DFT results

At the PET-OMat-S (machine-learned potential) level, arsenic incorporated on the bismuth sublattice in tetradymite-type Bi2Te2Se (R-3m, No. 166) (1 out of 14) (remark: doubtful: it includes the strain energy of another functional's geometry) shows an energy of substitution of 0.66 eV.

According to rVV10, sodium incorporated on the tin sublattice in SnSb2Te4 (R-3m, No. 166) (1 out of 4) has an energy of substitution of -0.77 eV.

According to r²SCAN+D3(BJ), fluorine incorporated on the boron sublattice in Pt2B (P6_3/mmc, No. 194) (1 out of 8) has an energy of substitution of 1.01 eV.

At the r2SCAN level, zirconium incorporated on the titanium sublattice (6-fold site) in Ti2Co (Fd-3m, No. 227) (1 out of 16) shows an energy of substitution of 0.44 eV.